We ran DFT-r2SCAN on Ca$_{2}$RhPtZn (No. 44) and found that its principal EFG component V$_{zz}$ at the Zn site is 9.35 ×10²¹ V/m², its EFG asymmetry parameter η at the Zn site is 0.58, its Zn NQCC (absolute value) is 27.6 MHz and its frequency of the uppermost Zn NQR line is 7.83 MHz.
When Y$_{2}$Ni$_{3}$IrP$_{4}$ (No. 115) is calculated with DFT-r2SCAN, the principal EFG component V$_{zz}$ at the Y site is 1.36 ×10²¹ V/m² and the EFG asymmetry parameter η at the Y site is 0.81.
When LaMg$_{2}$Cu (No. 63) is calculated with DFT-r2SCAN, the principal EFG component V$_{zz}$ at the La site is -6.64 ×10²¹ V/m², the EFG asymmetry parameter η at the La site is 0.19, the La NQCC (absolute value) is 33.1 MHz, the frequency of the uppermost La NQR line is 7.06 MHz, the principal EFG component V$_{zz}$ at the Mg site is -0.56 ×10²¹ V/m² and the EFG asymmetry parameter η at the Mg site is 0.81.
We ran DFT-r2SCAN on Ni3Rh3S8 (R-3m) and found that its principal EFG component V$_{zz}$ at the Rh site is -4.73 ×10²¹ V/m² and its EFG asymmetry parameter η at the Rh site is 0.00.
We ran DFT-r2SCAN on Y$_{2}$Pt$_{4}$Ga$_{5}$ (No. 69) and found that its principal EFG component V$_{zz}$ at the Y site is 13.2 ×10²¹ V/m² and its EFG asymmetry parameter η at the Y site is 0.25.
We ran DFT-r2SCAN on LaGe$_{5}$ (No. 71) and found that its principal EFG component V$_{zz}$ at the La site is -6.83 ×10²¹ V/m², its EFG asymmetry parameter η at the La site is 0.21, its La NQCC (absolute value) is 34.0 MHz and its frequency of the uppermost La NQR line is 7.26 MHz.
We ran DFT-r2SCAN on Y4Si3S12 (R3c) and found that its principal EFG component V$_{zz}$ at the Si site is 2.00 ×10²¹ V/m² and its EFG asymmetry parameter η at the Si site is 0.80.
We ran DFT-r2SCAN on Tb$_{2}$CdGe$_{2}$ (No. 127) and found that its principal EFG component V$_{zz}$ at the Cd site is -3.66 ×10²¹ V/m², its EFG asymmetry parameter η at the Cd site is 0.00, its principal EFG component V$_{zz}$ at the Ge site is -11.4 ×10²¹ V/m², its EFG asymmetry parameter η at the Ge site is 0.38, its Ge NQCC (absolute value) is 54.0 MHz and its frequency of the uppermost Ge NQR line is 8.90 MHz.